First-principles data

Task: estimate the r2SCAN result for the O-site F dopant in low-density a-InGaZnO₄ (4.75 g/cc) (charge -1, as a fluoride ion, with two electrons trapped near it, with F bonded to Ga at 1.86 Å, Zn at 2.14 Å) (remark: a learned potential made the glass).
Answer: highest harmonic wavenumber of the defect's atoms, with the host held 439 cm-1 and Bader charge of that F -0.79 e